First-principles data

According to DFT (r2SCAN), ZrHfTi2Si4 (space group Pmmm) has a ΔH$_{f}$ of -0.48 eV/atom.